DFT results

At the r²SCAN level, a neutral Sn vacancy in a sheet of Cu2SnCl6 (36-atom cell) shows a work function of 6.2 eV.
According to HSE12s, the (001) surface of Pb2SnS3 (Immm) (6.2 Å film) has a work function of 3.8 eV.
At the LDA level, an isolated sheet of ordered ZrSe0.5Te1.5 (P-3m1, no. 164) (1L nanosheet) shows a work function of 5.2 eV.
According to vdW-DF3-opt2, the (110) surface of IrRhZnAl (F-43m) (10.5 Å film) has a work function of 5.1 eV.
According to r2SCAN+D3(BJ), the (100) facet of TiTaCu (P4/nmm, no. 129) (film 6.4 angstroms in thickness) has a work function of 3.6 eV.
At the PBEsol level, the (11-20) facet of Pd2AsTe (P-6m2, no. 187) (film 6.0 angstroms in thickness) shows a work function of 4.9 eV.
At the rMS-RPBEl level, a (100) film of Rh2CoSe6 (about 9 Å thick (on the ordered crystal's own axes)) shows a work function of 4.8 eV.
At the r²SCAN level, the (11-20) facet of Zr10Ga6N (P-31m, no. 162) (film 8.1 angstroms in thickness) shows a work function of 4.3 eV.
At the r²SCAN level, the (110) facet of Sr2Zn3 (Cmce, no. 64) (film 5.0 angstroms in thickness) shows a work function of 2.3 eV.
According to r²SCAN, the (010) facet of V3C2 (Cmcm, no. 63) (film 9.3 angstroms in thickness) has a work function of 4.7 eV.
At the HSE06 level, the (110) surface of NbCo4Al5 (P4/mmm) (6.0 Å film) shows a work function of 4.5 eV.
According to HSE06+D3(BJ), a sheet of CuZnBi (Cmcm) (2 layers) (remark: doubtful) has a work function of 4.0 eV.